[PBEsol] Pb7S2Se2Te3 [C2/m, #12]: formation energy from the elements = -0.5 eV per atom
[MACE-MPA-0 (machine-learned potential)] Au3Zn [P-6m2, #187]: formation energy from the elements = -0.1 eV per atom
[r2SCAN+D3(BJ)] ZrSn2S2Se4 [P3m1, #156]: formation energy from the elements = -0.9 eV per atom
[r2SCAN] Zn4SSeTe2 [Cm, #8]: formation energy from the elements = -0.7 eV per atom
[PET-OMat-S (machine-learned potential)] VCrNi10 [C2/m, #12]: formation energy from the elements = -0.1 eV per atom
[PET-OMAD-S (machine-learned potential)] Sr2HfS4 [Pbam, #55]: formation energy from the elements = -2.0 eV per atom
[rVV10] Hf3S5Te [P3m1, #156]: formation energy from the elements = -1.5 eV per atom
[LDA] LaSbO4 [C2/c, #15] (remark: doubtful: it includes the strain energy of another functional's geometry): formation energy from the elements = -2.7 eV per atom
[HSE06] NiCuIn4 [P4/mmm]: formation energy from the elements = -0.1 eV per atom
[PET-OMAD-S (machine-learned potential)] Sc2PSe [P4/mmm, #123]: formation energy from the elements = -1.7 eV per atom
[r2SCAN] Sr2P [I4_1/amd, #141]: formation energy from the elements = -1.0 eV per atom
[optB86b-vdW] HgSnBiAs [I2_12_12_1, #24] (remark: doubtful: it includes the strain energy of another functional's geometry): formation energy from the elements = 0.1 eV per atom